DFT results

Q: What does DFT-HSE06 give for Au₂HgK₆O₂ [Fd3̄m]?
A: The calculated band gap Eg is 0.00 eV.

Q: What does G0W0 with spin-orbit coupling give for CdMgSb₂Sr₃Te₂ [R3m]?
A: The calculated band gap Eg is 1.57 eV.

Q: What does DFT-r2SCAN give for Hf₉O₂₁TaTl [P1̄]?
A: The calculated band gap Eg is 2.92 eV.

Task: estimate the G0W0 with spin-orbit coupling result for B₄Cd₇O₁₂ [P2₁/c].
Answer: calculated band gap Eg 2.83 eV

Q: What does DFT-HSE06 give for Gd₃H₈Lu₄O₈Sc [P4̄]?
A: The calculated band gap Eg is 4.20 eV.

Task: estimate the DFT-r2SCAN result for AuReTa₂ [P4/mmm].
Answer: calculated band gap Eg 0.00 eV

Task: estimate the DFT-r2SCAN result for BePd₂ [I4/mmm].
Answer: calculated band gap Eg 0.00 eV

Task: estimate the DFT-r2SCAN result for GaGeIr [F4̄3m].
Answer: calculated band gap Eg 0.00 eV